* ReSTe (F4̄3m, no. 216), +3% uniaxial strain along [110], other dimensions held: DFT-r2SCAN average nearest-neighbor distance 2.499 Å, minimum first-shell coordination distance d_min of Re 2.330 Å, longest Re bond length in the first coordination shell 2.334 Å
* SrCdTi₂N₄ (strontium cadmium titanium nitride) (P4mm, no. 99): DFT-PBEsol formation energy from the elements -1.10 eV/atom
* MgAu₂F₁₂ (magnesium gold fluoride) (P4̄m2, no. 115), at 2 GPa: rev-vdW-DF2 average volume per atom 14.5 Å^3/atom
* VCoGe (vanadium cobalt germanide) (F4̄3m, no. 216): DFT-PBEsol (remark: doubtful) harmonic mean of the directional hole effective masses 1.433 m_0
* Cr-W compound Cr₅W₂ (I4/mmm, no. 139): DFT-r2SCAN computed VBM–CBM gap 0.00 eV
* K₂PbCl₄ (potassium lead chloride) (C2/m, no. 12), -0.8% biaxial strain in the (001) plane: DFT-r2SCAN average volume per atom 31.0 Å^3/atom
* CsUF₆ (cesium uranium fluoride) (R3̄, no. 148): HISS isotropic shear modulus μ (Hill approximation) 5.21 GPa, E_VRH 12.82 GPa, stiffness matrix element C11 21.25 GPa, stiffness matrix element C12 5.10 GPa, stiffness matrix element C13 1.81 GPa, stiffness matrix element C33 13.90 GPa
* Zr₂PdNiCu₂In₂ (P4̄m2, no. 115): DFT-HSE06 DOS near EF (about ±0.2 eV) 0.282 states/eV per atom
* RbLiHfF₆ (rubidium lithium hafnium fluoride) (P312, no. 149): DFT-r2SCAN computed VBM–CBM gap 8.27 eV
* Mn-Ru-Sn compound MnRu₅Sn₆ (C2/m, no. 12): SevenNet-l3i5 (machine-learned potential) (remark: without LO-TO splitting) highest-frequency Γ mode without LO–TO splitting 233 1/cm
* CuHg₂AlSe₄ (copper mercury aluminum selenide) (Cm, no. 8), -1% uniaxial strain along [001]: DFT-r2SCAN lattice parameter along the a axis 15.43 Å, b-axis lattice constant 4.128 Å, unit-cell parameter c 7.071 Å, mass per unit volume 6.630 g/cm3, average nearest-neighbor distance 2.458 Å, minimum first-shell coordination distance d_min of Cu 2.391 Å
* ordered W₀.₅Mo₀.₅S₁.₂₅Te₀.₇₅ (P3m1, no. 156): PBE0-1/3 computed minimum direct energy gap 2.166 eV